Simulation summary

| crystal | space group | method | remark | result |
|---|---|---|---|---|
| C8H9N3O2S2 | P-1 | r²SCAN+rVV10 | - | electron density of states mass 8.2 m_e; effective density of conduction states at 300 K 5.9e+20 per cm³; distance to the next conduction band 0.13 eV; hole mass 13 m_e; hole density of states mass 10 m_e; effective density of valence states at 300 K 8.3e+20 per cm³ |
| Y2NiGa3 | Pmm2 | r2SCAN | - | resistivity times mean free path along worst axis 41.7 ×10⁻¹⁶ Ω m² |
| Pt2Cu | Cmcm | r2SCAN | - | reflectance (450 nm) 64 %; reflectance (550 nm) 70 %; reflectance (633 nm) 74 %; reflectance (650 nm) 74 % |
| TiPd7Cu4 | P-3m1 | r2SCAN | - | reflectance (450 nm) 60 %; reflectance (550 nm) 64 %; reflectance (633 nm) 67 %; reflectance (650 nm) 66 % |
| LuAg2ScO4 | P-3m1 | r2SCAN | - | mean Bader basin volume (Ag) 21.3 Å³; mean Bader basin volume (Lu) 11.5 Å³; mean Bader basin volume (Sc) 8.7 Å³; mean Bader basin volume (O) 13.6 Å³ |
| Sc3MnGa3 | C2/m | r2SCAN | - | mean Bader basin volume (Sc) 12.7 Å³; mean Bader basin volume (Mn) 17.9 Å³; mean Bader basin volume (Ga) 25.9 Å³ |
| Sr4RhCuZn2 | P-6m2 | r²SCAN+rVV10 | metallic, and in good metals electrons carry most of the heat | bulk over shear modulus 2.71; longitudinal sound speed 3.07 km/s; transverse sound speed 1.53 km/s; mean sound speed 1.71 km/s; Debye temperature 160 K; minimum lattice thermal conductivity 0.34 W/(m K) |
| Sr4Nb3MoO12 | Im-3m | r²SCAN+U | - | site moments (Nb) -0.24 μB; site moments (Mo) 1.47 μB |